crystal  symmetry  system  theory  remark  result
ScAu₂Si  Cmcm, No. 63  -  DFT (r2SCAN)  -  volume per atom 17.5 Å³ per atom
Hf₃In₄  P4/mbm, No. 127  Nb_Hf (10-fold site), 1 out of 12  hybrid DFT (HSE06)  -  near-Fermi-level density of states (DOS, window half-width ≈ 0.4 eV) 0.558 states/eV per atom
wurtzite-derived magnesium germanium nitride  -  Co_Ge, 1 out of 8  hybrid DFT (HSE06)  -  substitution energy 3.03 eV
Pt2SSe2Te  P21  sheet, 3 layers  hybrid DFT (HSE06)  doubtful  EA 4.76 eV
MgScCu₂  P6₃/mmc, No. 194  -  DFT (PBEsol)  -  volume per atom 16.2 Å³ per atom
HfTiInN  P3̄m1, No. 164  Zr_Ti, 1 out of 8  DFT (PBEsol)  -  substitution energy 0.11 eV
V₈MoW₃Ni₄  I4/mmm, No. 139  -  PET-OMat-S (machine-learned potential)  -  highest zone-center phonon frequency of the computed cell 317.4 1/cm
VB₃  R3̄m, No. 166  (112̄0) surface, 5.8 Å thin film  PET-MAD-S 1.6 (machine-learned potential)  -  surface energy per unit area 3.11 J m⁻²
Pd₂NiTe₂  Ibam, No. 72  (010) surface, 22.5 Å thin film  DFT (r2SCAN)  -  near-Fermi-level density of states (DOS, window half-width ≈ 0.2 eV) 0.540 states/eV per atom
EuMg₂H₆  P4/mmm, No. 123  Cd_Mg, 1 out of 8  hybrid DFT (HSE06)  -  calculated maximum bandgap in the neighbourhood of the Fermi energy 1.611 eV; calculated energy of the lowest unoccupied state relative to the highest occupied state 1.611 eV; cell spin magnetic moment 28 Bohr magnetons; highest spin moment of any atom 6.842 Bohr magnetons
K₂BaCuN₆O₁₂  Fmmm, No. 69  -  N12  -  highest spin moment of any atom 0.437 Bohr magnetons
Lu₃NiPd₂Pb₃  P6̄, No. 174  -  DFT (PBEsol)  -  heat of formation -0.59 eV/atom
Ba₂LaTaO₆  C2/m, No. 12  Ag_Ta, 1 out of 4  hybrid DFT (HSE06)  -  calculated energy of the lowest unoccupied state relative to the highest occupied state 2.086 eV
Sc₄Ga₂O  I4/mmm, No. 139  (100) surface, 10.4 Å thin film  DFT-LDA  doubtful: it includes the strain energy of another functional's geometry  surface energy per unit area 1.54 J m⁻²
ScPdAg  Cmcm, No. 63  (010) surface, 13.7 Å thin film  SevenNet-0 (machine-learned potential)  -  surface energy per unit area 1.26 J m⁻²
In₅AlAs₆  P31m, No. 157  (101̄0) surface, 6.4 Å thin film  DFT (PBEsol)  -  ionization potential (IP) 5.20 eV
IrRhIn₂  Fm3̄m, No. 225  (110) surface, 6.8 Å thin film  HISS+SOC  doubtful: it includes the strain energy of another functional's geometry  surface energy per unit area 1.42 J m⁻²
Zn₄O₃S  I4̄2m, No. 121  (100) surface, 9.6 Å thin film  vdW-DF2  -  ionization potential (IP) 5.18 eV
Sc₂GaAl₂N₅  R3̄m, No. 166  Ge_Ga, 1 out of 4  DFT (PBEsol)  -  substitution energy 1.34 eV
Ti₅Sb₃  -  (101) surface slab, t ≈ 7 Å, outermost Ti atoms replaced with Nb  DFT (PBEsol)  -  near-Fermi-level density of states (DOS, window half-width ≈ 0.2 eV) 0.961 states/eV per atom
brannerite-type UTi₂O₆  -  (010) surface, 7.5 Å thin film  DFT (r2SCAN)  -  highest spin moment of any atom 2.046 Bohr magnetons
Ta₂MoZnGa  Pmc2₁, No. 26  -  DFT (r2SCAN)  -  ρ_calc 12.45 g/cm³; average nearest-neighbor distance ⟨d_NN⟩ 2.512 angstrom; length of lattice vector a 3.474 angstrom; length of lattice vector b 6.750 angstrom; lattice constant c 6.747 angstrom; mean interatomic distance between gallium and its 9 nearest neighbouring atoms 2.631 angstrom
Co₂AgAl  P3m1, No. 156  -  hybrid DFT (HSE06)  -  near-Fermi-level density of states (DOS, window half-width ≈ 0.2 eV) 0.179 states/eV per atom; degree of spin polarisation around E_F -9.49 %; highest spin moment of any atom 2.312 Bohr magnetons
Hf₂Pd₂Te₇Cl  Cm, No. 8  far configuration  MACE-MPA-0 (machine-learned potential)  doubtful: it includes the strain energy of another functional's geometry  pair association energy (negative favors association) -0.811 eV
MgCd3SSe3  Cm  -  PBEsol+D3(BJ)  -  hole effective mass (harmonic mean over directions) 0.277 m_0
Ba2SrTaO6  C2/m  (010) surface, 12.1 Å film  DFT (PBEsol)  -  near-Fermi-level density of states (DOS, window half-width ≈ 0.2 eV) 1.042 states/eV per atom
Co₂Ni₃Al₂  C2/m, No. 12  (100) surface, 11.2 Å thin film  hybrid DFT (HSE06)  doubtful: the cells may be in different spin or electronic states, so their differences needn't come from the stated change  highest spin moment of any atom 2.112 Bohr magnetons
K₄H₃F  Pm3̄m, No. 221  -  DFT (PBEsol)  -  calculated maximum bandgap in the neighbourhood of the Fermi energy 3.264 eV; calculated energy of the lowest unoccupied state relative to the highest occupied state 3.264 eV
HoAu₂  I4/mmm, No. 139  (001) surface, 4.5 Å thin film  WC  -  net magnetic moment μ 1.17 μB per atom
Hf₂V₃Fe  R3̄m, No. 166  Hf_Fe[0], 24-atom supercell, elemental reference states  optB88-vdW  doubtful: it includes the strain energy of another functional's geometry  ΔE_f 2.30 eV
MgYScAl  F4̄3m, No. 216  (110) surface, 7.5 Å thin film  DFT (r2SCAN)  -  surface energy per unit area 1.21 J m⁻²
Ca₄MgTe₅  R3̄m, No. 166  V_Te[0] (site 1 of 3), 30-atom supercell, elemental reference states  MS2  doubtful: it includes the strain energy of another functional's geometry  ΔE_f 4.06 eV